At the LAK level, MnCuS2 [R-3m, rhombohedral] (remark: not the ground state; doubtful: it includes the strain energy of another functional's geometry) shows a heat of formation of -0.66 eV atom⁻¹.

At the r2SCAN level, ordered ZrSe0.25Te1.75 [P3m1, trigonal] (remark: doubtful: it includes the strain energy of another functional's geometry) shows a heat of formation of -1.00 eV atom⁻¹.

At the r2SCAN level, AlIn2Cu3O6 [C2/m, monoclinic] (remark: doubtful: it includes the strain energy of another functional's geometry) shows a heat of formation of -1.63 eV atom⁻¹.

According to PET-OMat-S (machine-learned potential), ZnAuNiPd [F-43m, cubic] has a heat of formation of -0.21 eV atom⁻¹.